Calculated properties

A15 Ti3Ir, Zn_Ir, substitution level 1/8; r2SCAN+SOC; substitution energy: 1.9 eV
Au7AgIn2Sb2 (I4/mmm, no. 139), Bi_Sb, substitution level 1/4; MACE-MPA-0 (machine-learned potential); substitution energy: 0.0 eV